Calculated properties

Q: What does LDA give for InSbSe3 (#160) ((0001) plane strained biaxially by -0.75%)?
A: The volume is 24.6 Å³ per atom.

Q: What does LDA give for Ge4SeSn3Te6 (#8) (under biaxial strain of -3% in the (001) plane, other dimensions fixed) (remark: doubtful: the gap is so narrow that the bands may be crossed or inverted)?
A: The computed Eg^dir is 0.306 eV.

Q: What does PET-OMat-S (machine-learned potential) give for AuCuIn2Sn4 (#164) ((10-10) plane strained biaxially by -2.4%)?
A: The strain-induced change in total energy is 3.019 meV atom⁻¹ and the mean in-plane stress (negative in compression) is -0.697 GPa.

Task: estimate the HSE06@PBE result for HfP2S6 (Fdd2) (+0.5% biaxial strain in the (001) plane).
Answer: computed Eg^dir 3.478 eV

Task: estimate the PBE result for CNTaZr (#156) ((0001) plane strained biaxially by -1%).
Answer: lattice constant a 3.110 angstrom, c-axis length 5.502 angstrom, ρ_calc 10.74 g cm⁻³, mean nearest-neighbour distance 2.233 angstrom, shortest Zr–X distance (X in the first shell) 2.277 angstrom and distance from Zr to its farthest first-shell neighbor 2.322 angstrom

Task: estimate the MACE-MPA-0+D3(BJ) (machine-learned potential) result for AlGaP2 (#31).
Answer: formation energy from the elements -0.49 eV/atom

Task: estimate the PBEsol result for Ge2SSe (#166) (remark: without LO-TO splitting).
Answer: top zone-centre optical mode 198 1/cm

Task: estimate the PBE result for CoK2P2 (#63).
Answer: formation energy from the elements -0.38 eV/atom

Task: estimate the PBEsol result for CuPt-ordered In2PAs (R3m).
Answer: volume 26.6 Å³ per atom

Q: What does revPBE+D3(BJ) give for Al2AsP (#160)?
A: The K0 is 84 GPa.

Task: estimate the PBE result for Cd2SeTe (#8) (under uniaxial strain of +3% in the [010] direction).
Answer: volume 32.9 Å³ per atom

Task: estimate the PBEsol result for tetragonal zirconium oxysulfide (+3% axial strain along [110] at fixed cross-section) (remark: doubtful).
Answer: mean high-frequency relative permittivity 10.50 and isotropically averaged refractive index n(λ → ∞) 3.240